crystal	space group	case	method	remark	result
Li₃SbS₄	I4̄2m	substitutional W impurity at the Sb site (WSb), site fraction 1/8	HSE06	-	calculated largest energy gap near the Fermi level 2.097 eV; calculated energy gap between occupied and unoccupied states 1.202 eV; net spin magnetisation per cell 1 μB; largest on-site spin moment 0.569 μB
CaAuInGa	C2/m	-	PBEsol	-	lowest zone-center optical phonon frequency (negative if imaginary) 64.00 1/cm
YNi₂Cu₄	I4/mmm	(101)-oriented surface, 11.3 Å thick	mBEEF	-	N(E) within ~0.2 eV of EF 0.543 states/eV per atom
SrPtZn	P6₃/mmc	(112̄0)-oriented surface, 6.5 Å thick	PBEsol	-	WF 3.4 eV
NaPS3	P21/m	-	r2SCAN0	-	calculated largest energy gap near the Fermi level 4.150 eV; calculated energy gap between occupied and unoccupied states 4.150 eV
CaMn₂NP	-	thin (100)-oriented layer, film thickness ~7 Å, plane indexed on the ordered lattice, Zn replacing the outermost Mn atoms	HSE12s	-	calculated band gap 0.0 eV
Sc₅CoZn₄	P4/mmm	substitutional Hg impurity at the Zn site (HgZn) (8-fold site), site fraction 1/16	r2SCAN+rVV10	doubtful: it includes the strain energy of another functional's geometry	energy of substitution -0.2 eV
Fe₂NiGa	I4/mmm	(100)-oriented surface, 3.5 Å thick	BEEF-vdW	-	N(E) within ~0.2 eV of EF 0.985 states/eV per atom; DOS spin polarization near EF -58.10 %; largest on-site spin moment 2.555 μB
ordered Cd₀.₈Zn₀.₂Se₀.₄Te₀.₆	R3m	-	PET-OMat-S+D3(BJ) (machine-learned potential)	-	single-crystal elastic constant C44 12.04 GPa; Hill-averaged Poisson ratio 0.353; vL (polycrystal) 3.341 km s⁻¹; shear sound speed (polycrystalline) 1.593 km s⁻¹; Debye temperature ΘD from the average sound velocity 170.0 K
CuAl2-type FeGe₂	-	substitutional Ru impurity at the Ge site (RuGe), site fraction 1/16	HSE06	-	N(E) within ~0.4 eV of EF 0.292 states/eV per atom; DOS spin polarization near EF 5.48 %; net spin magnetisation per cell 18.52 μB; largest on-site spin moment 2.720 μB
Ag2In	-	(001) film, about 12 Å thick ({0001} on the underlying hexagonal axes), with Au for the outermost In	BEEF-vdW	-	WF 4.8 eV
mitrofanovite Pt₃Te₄	-	substitutional Ag impurity at the Pt site (AgPt) (next to 3 Pt and 3 Te), site fraction 1/12	HSE06	-	N(E) within ~0.4 eV of EF 0.265 states/eV per atom